crystal; symmetry; system; functional; r²SCAN adsorption energy of H2O [eV]
CaBi6O20P4; P-1, no. 2; (001) face; r2SCAN; -0.95